DFT results

Q: What does HSE06 on r2SCAN geometries give for an In atom (bonded to 5 O; 3.94 Å from the defect) at an O vacancy (charge +2; the missing O was bonded to 4 In; nearest metals In at 1.8 Å, In at 2.4 Å, In at 2.9 Å, In at 3.0 Å and Zn at 3.2 Å) in amorphous In-Zn-O with In:Zn = 5:1 (remark: such values missed their lab check, which had only other elements; a learned potential made the glass)?
A: The ¹¹⁵In quadrupolar coupling constant C_Q is -291 MHz.

Q: What does DFT (r2SCAN) give for an In atom (bonded to 6 O at 2.08 to 2.38 Å) in amorphous In-Ga-O with In:Ga = 2:1 (defect-free, melt-quenched sample 7) (remark: such values missed their lab check, which had only other elements; a learned potential made the glass)?
A: The ¹¹⁵In quadrupolar coupling constant C_Q is 268 MHz and the quadrupole asymmetry parameter η is 0.39.